First-principles data

Crystal  Case  Functional  Remark  Thermochemical threshold energy at 0 K [eV]
the gas-phase dissociative ionization e⁻ + MnCp(CO)(N2) → MnCp(N2) + CO⁺ + 2 e⁻  -  B2GP-PLYP-D3(BJ)//ωB97X-D3(BJ)  not checked against measurements; a ground state's spin is unsure; spin-contaminated  15.38
gas-phase dissociative ionization e⁻ + PtHMe(cod) → PtMe(cod)⁺ + H + 2 e⁻  cod: 1,5-cyclooctadiene  B2GP-PLYP-D3(BJ)//ωB97X-D3(BJ)  not checked against measurements  9.30
gas-phase ion-pair formation e⁻ + Y(NH2)(OEt)2 → Y(NH2)(OEt)⁺ + OEt⁻ + e⁻  -  PBE0-D3(BJ)//ωB97X-D3(BJ)  not checked against measurements  8.50
gas-phase dissociative electron attachment e⁻ + AsH(NEtMe)2 → AsH(NEtMe)⁻ + NEtMe  -  r2SCAN-D4//ωB97X-D3(BJ)  not checked against measurements  1.13
gas-phase dissociative ionization e⁻ + Fe(acac)3 → Fe(acac)2 + acac⁺ (rearranged) + 2 e⁻  acac: acetylacetonato  PBE0-D3(BJ)//ωB97X-D3(BJ)  not checked against measurements  10.45
gas-phase dissociative ionization e⁻ + MnEt(CO)4 → Mn(CO)4⁺ + C2H5 + 2 e⁻  -  r2SCAN-D4//ωB97X-D3(BJ)  not checked against measurements; a ground state's spin is unsure  10.40
gas-phase dissociative electron attachment e⁻ + Cu(OtBu) → Cu⁻ + OtBu  -  CCSD(T)//ωB97X-D3(BJ)  not checked against measurements  1.71
gas-phase dissociative electron attachment e⁻ + Nb(O)H(OiPr)2 → NbH(OiPr)2⁻ + O  -  ωB97M-V//ωB97X-D3(BJ)  not checked against measurements; a ground state's spin is unsure  7.33
gas-phase dissociative electron attachment e⁻ + AlMe2(iPr-amd) → AlMe2 + iPr-amd⁻  iPr-amd: N,N'-diisopropylacetamidinato  ωB97M-V//ωB97X-D3(BJ)  not checked against measurements  3.43
gas-phase ion-pair formation e⁻ + MnCp(CO)(N2) → MnCp(CO)⁻ + N2⁺ + e⁻  -  ωB97M-V//ωB97X-D3(BJ)  not checked against measurements; a ground state's spin is unsure; spin-contaminated  15.60
gas-phase ion-pair formation e⁻ + Ni(OH)(dmamp) → Ni(dmamp)⁺ + OH⁻ + e⁻  dmamp: 1-dimethylamino-2-methyl-2-propoxo  PBE0-D3(BJ)//ωB97X-D3(BJ)  not checked against measurements  8.76
gas-phase dissociative electron attachment e⁻ + ZrH(vinyl)3 → ZrH(vinyl)2⁻ (rearranged) + C2H3  -  ωB97M-V//ωB97X-D3(BJ)  not checked against measurements; a ground state's spin is unsure  2.92
gas-phase ion-pair formation e⁻ + GaMe2(nBu) → GaMe(nBu)⁺ + CH3⁻ + e⁻  -  CCSD(T)//ωB97X-D3(BJ)  not checked against measurements  8.82
gas-phase dissociative electron attachment e⁻ + HfH(NMe2)2 → HfH(NMe2) + NMe2⁻  -  CCSD(T)//ωB97X-D3(BJ)  not checked against measurements; the spin-orbit correction may lower a closed shell slightly too much  3.42
PdH(hfac) + e⁻ → PdH + hfac⁻ (gas-phase DEA)  hfac: hexafluoroacetylacetonato  PBE0-D3(BJ)//ωB97X-D3(BJ)  not checked against measurements  -1.22
gas-phase dissociative ionization e⁻ + InMe3(NCMe) → InMe3⁺ + MeCN + 2 e⁻  NCMe: acetonitrile  CCSD(T)//ωB97X-D3(BJ)  not checked against measurements  8.57
reaction W(CO)₄(py)(g) + e⁻ → W(CO)₄⁻(g) + C5H5N(g)  py: pyridine  ωB97M-V//ωB97X-D3(BJ)  not checked against measurements  -0.13
gas-phase electron-impact dissociative ionization e + Co(CF₃)(CO)₄ → Co(CF₃)(CO)₃⁺ + CO + 2e  -  ωB97M-V//ωB97X-D3(BJ)  not checked against measurements; far from the other functionals; the double hybrid and the other functionals disagree  8.81
gas-phase electron-impact dissociative ionization TaCl₂Br₃ + e⁻ → Cl⁺ + TaClBr₃ + 2e⁻  -  CCSD(T)//ωB97X-D3(BJ)  not checked against measurements  16.41
gas-phase ion-pair formation e⁻ + BMe2(SiMe3) → BMe2⁺ + SiMe3⁻ + e⁻  -  PBE0-D3(BJ)//ωB97X-D3(BJ)  not checked against measurements  8.84
the gas-phase dissociative ionization e⁻ + La(SiMe3)Cl2 → LaCl2 + SiMe3⁺ + 2 e⁻  -  ωB97M-V//ωB97X-D3(BJ)  not checked against measurements  8.51
gas-phase dissociative ionization e⁻ + Co(MeCp)(C4H6) → Co(C4H6) + MeCp⁺ + 2 e⁻  ligand: butadiene  PBE0-D3(BJ)//ωB97X-D3(BJ)  not checked against measurements; the double hybrid and the other functionals disagree; a ground state's spin is unsure  11.53
gas-phase dissociative electron attachment e⁻ + Mo(C2Me2)(CO)5 → Mo(CO)5⁻ + MeC≡CMe  C2Me2: 2-butyne  ωB97M-V//ωB97X-D3(BJ)  not checked against measurements  -0.68
gas-phase ion-pair formation e⁻ + YH(tBu)2 → Y(tBu)2⁺ (rearranged) + H⁻ + e⁻  -  r2SCAN-D4//ωB97X-D3(BJ)  not checked against measurements  7.12
the gas-phase dissociative electron attachment e⁻ + TiCl3(hfac) → TiCl2(hfac)⁻ + Cl  hfac: hexafluoroacetylacetonato  B2GP-PLYP-D3(BJ)//ωB97X-D3(BJ)  not checked against measurements  0.36
the gas-phase dissociative ionization e⁻ + Pt(CO)2(thf) → Pt(CO)(thf) + CO⁺ + 2 e⁻  thf: tetrahydrofuran  ωB97M-V//ωB97X-D3(BJ)  not checked against measurements  14.97
gas-phase dissociative electron attachment e⁻ + TeCl(NHtBu) → Te(NHtBu) + Cl⁻  -  B2GP-PLYP-D3(BJ)//ωB97X-D3(BJ)  not checked against measurements  -0.81
gas-phase ion-pair formation e⁻ + BF₃·C4H8O → BF₃⁻ + C4H8O⁺ + e⁻  thf: tetrahydrofuran  CCSD(T)//ωB97X-D3(BJ)  not checked against measurements  10.78
gas-phase dissociative ionization e⁻ + SiH3(SMe) → SiH3 + SMe⁺ (rearranged) + 2 e⁻  -  ωB97M-V//ωB97X-D3(BJ)  not checked against measurements  11.47
gas-phase dissociative electron attachment e⁻ + Sn(Me-amd)2 → Sn(Me-amd) + Me-amd⁻  Me-amd: N,N'-dimethylacetamidinato  B2GP-PLYP-D3(BJ)//ωB97X-D3(BJ)  not checked against measurements  1.49
gas-phase reaction e + TaF₄(NCO) → NCO⁺ + TaF₄ + 2e  -  CCSD(T)//ωB97X-D3(BJ)  not checked against measurements  16.27
electron-impact ionization of the gaseous tetrahydrofuran adduct of NbCl₅ yielding the THF cation, neutral NbCl₅ and 2 electrons  thf: tetrahydrofuran  PBE0-D3(BJ)//ωB97X-D3(BJ)  not checked against measurements  9.97